Calculated properties

CsMnFe2Br8 (No. 8) / HSE06 / sizes of the largest moments within atomic spheres (Mn) 4.47 μB / sizes of the largest moments within atomic spheres (Fe) 3.91 μB / sizes of the largest moments within atomic spheres (Br) 0.15 μB
Rb4ZnBi2 (R-3m) / r²SCAN+rVV10 shifted to the HSE06 gap / refractive index at 589 nm (across c) 2.61 / refractive index at 589 nm (along c) 4.18
YCr2SiC (No. 63) / r2SCAN / magnetic moment 0.0 μB per atom
HoErO2(CN2) (No. 156) / HSE06 (remark: 4f levels left out) / calculated least direct gap 5.22 eV
C8H12Cl6N6O2Sn (No. 2) / r²SCAN+rVV10 / electron effective mass 4.00 electron masses
VO(SeO3)·H2O (P-1) / r²SCAN+U+rVV10 / electrons per atom (filled shells, V 3d) 3.0 / band centre from the valence band top (filled shells, V 3d) -3.03 eV / electrons per atom (filled shells, H 1s) 0.3 / band centre from the valence band top (filled shells, H 1s) -8.03 eV / electrons per atom (filled shells, Se 4p) 2.0 / band centre from the valence band top (filled shells, Se 4p) -6.02 eV
Au3Ge4 (C2/m) / r2SCAN / nearest neighbours (Au–Ge) 2.56 Å
Li2IrCuH6 (No. 164) / r2SCAN / mean Bader charge (Li) 0.90 e / mean Bader charge (Ir) -0.21 e / mean Bader charge (Cu) 0.41 e / mean Bader charge (H) -0.33 e
K3BaI4 (No. 194) / r²SCAN+rVV10 / nearest neighbours (K–I) 3.46 Å / nearest neighbours (Ba–I) 3.61 Å
CaIn2S4 (Cmcm) / r2SCAN / mean Bader charge (Ca) 1.55 e / mean Bader charge (In) 1.45 e / mean Bader charge (S) -1.11 e
Mg5Te4S (No. 156) / r²SCAN+rVV10 shifted to the HSE06 gap / refractive index at long wavelengths 2.23 / electronic permittivity 4.97 / refractive index at 589 nm 2.35 / birefringence at long wavelengths 0.032 / birefringence at 589 nm 0.044 / onset of direct absorption at 1 per μm 3.13 eV
LiCe2AgO2Te2 (P-4m2) / r²SCAN shifted to the HSE06 gap / refractive index at long wavelengths 2.40 / electronic permittivity 5.76 / refractive index at 589 nm 2.52 / birefringence at long wavelengths 0.001 / birefringence at 589 nm 0.000 / onset of direct absorption at 1 per μm 2.70 eV